Computed values

With rVV10, we obtain for a neutral tin antisite on the lead site (site 1 of 2) in Pb<sub>2</sub>SnTiO<sub>6</sub> (R3m, no. 160) (30-atom cell, from the pure elements) (remark: doubtful: it includes the strain energy of another functional's geometry) a defect formation enthalpy ΔH<sub>f</sub> of 0.30 eV.

Calculations on a neutral Ta interstitial in Ta2WMoS8 (Pmm2) (24-atom cell, from the pure elements) with PBE+D3(BJ) yield a defect formation enthalpy ΔH<sub>f</sub> of -0.25 eV.

With MACE-MPA-0 (machine-learned potential), we obtain for a neutral nitrogen vacancy (next to 1 Al and 5 Sc) in ordered Sc<sub>0.75</sub>Al<sub>0.25</sub>N (I4/mmm, no. 139) (32-atom cell, from the pure elements) a defect formation enthalpy ΔH<sub>f</sub> of 3.29 eV.

With AM05, we obtain for a neutral antimony vacancy in Na<sub>3</sub>SbO<sub>3</sub> (I-43m, no. 217) (28-atom cell, from the pure elements) (remark: doubtful: it includes the strain energy of another functional's geometry) a defect formation enthalpy ΔH<sub>f</sub> of 7.95 eV.

With DFT (PBE), we obtain for a neutral oxygen self-interstitial in K<sub>2</sub>TaNbO<sub>6</sub> (P4/mmm, no. 123) (30-atom cell, from the pure elements) (remark: doubtful: it includes the strain energy of another functional's geometry) a defect formation enthalpy ΔH<sub>f</sub> of 4.91 eV.

With DFT (LDA), we obtain for a neutral silicon antisite on the cobalt site (next to 6 Co, 1 Ge and 6 Si) in ordered CoGe<sub>0.25</sub>Si<sub>0.75</sub> (R3, no. 146) (32-atom cell, from the pure elements) (remark: doubtful: it includes the strain energy of another functional's geometry) a defect formation enthalpy ΔH<sub>f</sub> of 3.05 eV.

Calculations on a neutral molybdenum vacancy in TaMoSe<sub>4</sub> (P-6m2, no. 187) (24-atom cell, from the pure elements) with PET-OMAD-S (machine-learned potential) (remark: doubtful: it includes the strain energy of another functional's geometry) yield a defect formation enthalpy ΔH<sub>f</sub> of 5.05 eV.

Calculations on a neutral arsenic vacancy in Ga<sub>3</sub>PAsSb (P3m1, no. 156) (24-atom cell, from the pure elements) with DFT (LDA) (remark: doubtful: it includes the strain energy of another functional's geometry) yield a defect formation enthalpy ΔH<sub>f</sub> of 2.80 eV.